Task: estimate the PBEsol+DMFT result for IrTiGe [No. 187] (-1.5% uniaxial deformation along [0001]).
Answer: long-time d-shell moment in the paramagnet (maximum over sites) 0.180 μ_B, maximum equal-time d-shell moment 1.615 μ_B and m*/m_band 1.153

Task: estimate the r²SCAN+D3(BJ) result for PtSnTiSe6 [No. 8].
Answer: formation enthalpy -0.70 eV/atom